Compound, Case, Method, Remark, Result
5-atom iridium cluster on the bare (0001) face of β-Si₃N₄, minimum-energy piled-up or vertical arrangement, r2SCAN+rVV10, "the surface is metastable, as it has a lower form", shortest Ir-Ir distance in the cluster 2.32 Å; min. distance to a surface nitrogen atom 1.98 Å; Bader charge transfer from the cluster to the support (positive when the cluster loses electrons) -0.70 e; net Hirshfeld spin moment of the cluster 0.8 μB; adhesion energy relative to the free cluster frozen in its supported geometry (positive = bound) 14.93 eV
Ir_3 on unpassivated Si(100) p(2×2) (buckled-dimer reconstruction), "lowest-energy structure found, surface reactions included", r2SCAN+rVV10, "an atom lies within the surface; it reacts with the surface, and a lower structure may well be missing", shortest Ir-Ir distance in the cluster 2.86 Å; min. distance to a surface silicon atom 2.22 Å; net Hirshfeld spin moment of the cluster 0.0 μB; adhesion energy relative to the free cluster frozen in its supported geometry (positive = bound) 18.42 eV
"iridium cluster containing 3 atoms, supported on rhodium(111)", minimum-energy piled-up or vertical arrangement, GGA-PBEsol, -, shortest Ir-Ir distance in the cluster 2.31 Å; min. distance to a surface rhodium atom 2.42 Å; Bader charge transfer from the cluster to the support (positive when the cluster loses electrons) -0.13 e; net Hirshfeld spin moment of the cluster 0.0 μB; adhesion energy relative to the free cluster frozen in its supported geometry (positive = bound) 9.46 eV
"3-atom Ir cluster on TiN(111), with a full layer of O in the places of the next N, and H on one O in three", minimum-energy piled-up or vertical arrangement, r2SCAN+rVV10, an idealized termination, shortest Ir-Ir distance in the cluster 2.35 Å; min. distance to a surface oxygen atom 2.04 Å; Bader charge transfer from the cluster to the support (positive when the cluster loses electrons) 0.16 e; net Hirshfeld spin moment of the cluster 5.1 μB; adhesion energy relative to the free cluster frozen in its supported geometry (positive = bound) 3.32 eV
Ir_2 on unpassivated Ge(100) p(2×2) (buckled-dimer reconstruction), "lowest-energy structure found, surface reactions included", r2SCAN+rVV10, "may include a change of the surface itself; an atom lies within the surface; it reacts with the surface, and a lower structure may well be missing", shortest Ir-Ir distance in the cluster 2.77 Å; min. distance to a surface germanium atom 2.28 Å; Bader charge transfer from the cluster to the support (positive when the cluster loses electrons) -1.52 e; net Hirshfeld spin moment of the cluster 0.0 μB; adhesion energy relative to the free cluster frozen in its supported geometry (positive = bound) 11.14 eV
a 3-atom Ir cluster on monolayer MoTe2, lowest heaped or upright form, r2SCAN+rVV10, -, shortest Ir-Ir distance in the cluster 2.40 Å; min. distance to a surface tellurium atom 2.48 Å; Bader charge transfer from the cluster to the support (positive when the cluster loses electrons) -0.88 e; net Hirshfeld spin moment of the cluster 2.3 μB; adhesion energy relative to the free cluster frozen in its supported geometry (positive = bound) 5.57 eV
Ir2 cluster adsorbed on clean RuO₂(110), lowest-energy flat-lying configuration, GGA-PBEsol, the slab's magnetism may be an artefact, shortest Ir-Ir distance in the cluster 2.25 Å; min. distance to a surface oxygen atom 1.93 Å; Bader charge transfer from the cluster to the support (positive when the cluster loses electrons) 0.66 e; net Hirshfeld spin moment of the cluster 0.0 μB; adhesion energy relative to the free cluster frozen in its supported geometry (positive = bound) 5.82 eV
a 5-atom Ir cluster on bare RuAl(110), lowest flat-lying form, GGA-PBEsol, -, shortest Ir-Ir distance in the cluster 2.43 Å; min. distance to a surface aluminum atom 2.39 Å; Bader charge transfer from the cluster to the support (positive when the cluster loses electrons) -2.54 e; net Hirshfeld spin moment of the cluster 0.0 μB; adhesion energy relative to the free cluster frozen in its supported geometry (positive = bound) 17.12 eV
Ir_3 on clean monoclinic HfO₂(1̄11), minimum-energy piled-up or vertical arrangement, r2SCAN+rVV10, -, shortest Ir-Ir distance in the cluster 2.31 Å; min. distance to a surface oxygen atom 2.07 Å; Bader charge transfer from the cluster to the support (positive when the cluster loses electrons) -0.09 e; net Hirshfeld spin moment of the cluster 1.0 μB; adhesion energy relative to the free cluster frozen in its supported geometry (positive = bound) 6.32 eV
cluster of 5 Ir atoms on the clean W termination of WC(0001), lowest-energy flat-lying configuration, r2SCAN+rVV10, -, shortest Ir-Ir distance in the cluster 2.82 Å; min. distance to a surface tungsten atom 2.43 Å; Bader charge transfer from the cluster to the support (positive when the cluster loses electrons) -3.87 e; net Hirshfeld spin moment of the cluster 0.0 μB; adhesion energy relative to the free cluster frozen in its supported geometry (positive = bound) 29.42 eV
Ir6 cluster adsorbed on monolayer MoS₂, lowest-energy flat-lying configuration, r2SCAN+rVV10, -, shortest Ir-Ir distance in the cluster 2.44 Å; min. distance to a surface sulfur atom 2.14 Å; Bader charge transfer from the cluster to the support (positive when the cluster loses electrons) 0.27 e; net Hirshfeld spin moment of the cluster 1.2 μB; adhesion energy relative to the free cluster frozen in its supported geometry (positive = bound) 6.63 eV
Ir4 cluster adsorbed on clean IrO₂(110), lowest-energy flat-lying configuration, r2SCAN+rVV10, may include a change of the surface itself; the thin slab distorts, shortest Ir-Ir distance in the cluster 2.34 Å; min. distance to a surface oxygen atom 1.98 Å; Bader charge transfer from the cluster to the support (positive when the cluster loses electrons) 1.50 e; net Hirshfeld spin moment of the cluster 2.9 μB; adhesion energy relative to the free cluster frozen in its supported geometry (positive = bound) 10.51 eV